Calculated properties

According to DFT (r2SCAN), AuScTe2 (gold scandium telluride) (R3m, No. 160) has a density of states within about 0.2 eV of the Fermi energy of 0.383 states/eV per atom and a mean Fermi speed of 2.369 10⁵ m/s.